Calculated properties

Compound, Symmetry, Case, Method, Remark, Gallium-69 contact hyperfine constant [MHz], Anisotropic part (A∥ − a_iso)/2 of the ⁶⁹Ga hyperfine interaction [MHz]
wurtzite GaN, P63mc, "(v_Ga–O_N) defect complex, charge -1, spin 1/2, about C1 symmetry, nucleus: Ga with 4 N at 1.92 to 1.95 Å, 1.92 Å from the atom with the most spin", HSE, the isotropic part lacks core polarization, -104, 1.05